First-principles data

Within PBEsol, manganese substituting for cobalt at the coincidence interface between Si-terminated CoSi2(111) and Ta-terminated WC-type TaN(0001) (one solute atom per 0.86 nm², matched at 7:12 surface cells, rotated by 10.9°, TaN strained by -2.2% and -2.2%) (remark: not checked against measurements; an idealized interface, with no sites tried inside the TaN) is found to have a segregation energy from a substitutional site in bulk CoSi2 (negative if bound) (most stable site) of -0.79 eV.